DFT results

ordered InP0.875As0.125 (R3, #146), -3.6% uniaxial strain along [0001], other dimensions held | PET-MAD-S 1.6 (machine-learned potential) | energy relative to the unstrained cell: 11.24 meV/atom | uniaxial stress, positive in tension: -4.247 GPa
Lu4AlNbO10 (Cc, #9) | r²SCAN | computed band gap: 3.94 eV
ordered CaSe0.5Te0.5 (P-6m2, #187), on the lattice of Mn2SeTe | PBEsol | mean distance to the nearest neighbour: 2.668 Å | mean distance from the Ca site to its 7 nearest neighbours: 2.728 Å
GaAl2P2As (P3m1, #156) | PET-OMat-S (machine-learned potential) | formation energy: -0.50 eV per atom
Mn3SeO6 (R3, #146) | LAK | net magnetic moment: 0.70 μB per atom
CuAu-ordered Ga2PAs (P-4m2) | GFN1-xTB (tight binding) | shear modulus (Hill average): 32.23 GPa | Young's modulus (Hill average): 82.57 GPa | elastic constant C11: 112.0 GPa | elastic constant C12: 31.28 GPa | elastic constant C13: 46.18 GPa | elastic constant C33: 94.39 GPa
PbSnO3 (Amm2, #38), +0.75% biaxial strain in the (010) plane | PBE | longest distance from Pb to its first shell of neighbours: 2.662 Å | strain normal to the (010) plane: -0.499 %
ordered In0.25Ga0.75S (P3m1, #156), -1% biaxial strain in the (0001) plane | rev-vdW-DF2 | hole mass (harmonic mean over directions): 0.381 m_e | energy relative to the unstrained cell: 1.996 meV/atom | mean in-plane stress, positive in tension: -1.249 GPa
Zr2NbV2Re (C2/m, #12), +3% biaxial strain in the (010) plane | PBE | density of states within about 0.2 eV of the Fermi level: 1.153 states/eV per atom | energy relative to the unstrained cell: 20.09 meV/atom | mean in-plane stress, positive in tension: 5.566 GPa
WNi (P4/mmm), +1.6% biaxial strain in the (001) plane | PBEsol | volume: 13.2 Å³ per atom
Pb3ZrHfSnO9 (Pm), -0.5% uniaxial strain along [100] | PBEsol | longest distance from Hf to its first shell of neighbours: 2.171 Å | mean transverse strain: 0.131 %
zinc-blende CdSe, -0.5% uniaxial strain along [110] | LDA | density: 5.846 g/cm³ | mean distance to the nearest neighbour: 2.603 Å | shortest distance from Se to its first shell of neighbours: 2.603 Å | longest distance from Se to its first shell of neighbours: 2.604 Å | mean transverse strain: 0.181 % [experimental value: unstrained CdSe (zincblende, F-43m): density = 5.655 g/cm³ (300 K)]
RuCo2NiSi8 (Cm, #8), +4.5% shear strain between [001] and [010] | r²SCAN | mean distance to the nearest neighbour: 2.305 Å | shortest distance from Ru to its first shell of neighbours: 2.394 Å | longest distance from Ru to its first shell of neighbours: 2.435 Å
PbSnBr4 (P4/nmm, #129) | LDA | hole mass (harmonic mean over directions): 1.068 m_e
TiMn5Sn2 (Amm2, #38) | PET-OMat-S (machine-learned potential) | lowest optical phonon at the zone centre (negative if imaginary): 75.13 cm⁻¹
LaCu (Pm-3m, #221) | vdW-DF-C09 | density of states within about 0.2 eV of the Fermi level: 1.025 states/eV per atom | mean Fermi velocity: 4.827 10⁵ m/s
BaMnSbBi (I4/mmm, #139) | PBE (remark: without LO-TO splitting) | highest zone-center phonon frequency: 189 cm⁻¹
LiMnRhF6 (P4_2nm, #102) | PBE+U | volume: 12.3 Å³ per atom
W3MoSe6Te2 (Pmm2), +5.4% shear strain between [010] and [001] | PBE+D3(BJ) | hole mass (harmonic mean over directions): 0.969 m_e | energy relative to the unstrained cell: 4.206 meV/atom | shear stress: 1.012 GPa
SnSSe, two-dimensional (2D) nanosheet | LDA | ionization potential: 6.28 eV
WS2, two-dimensional (2D) nanosheet | r²SCAN | work function: 5.02 eV
LiSn2C4 (Amm2, #38) | LDA | volume: 13.8 Å³ per atom
Cu2InAlO4 (P-3m1, #164), -0.8% biaxial strain in the (0001) plane | PBEsol | computed smallest direct gap: 1.284 eV
FeNiB2 (P2_1/m, #11), -0.75% uniaxial strain along [100] | PBEsol | volume: 7.7 Å³ per atom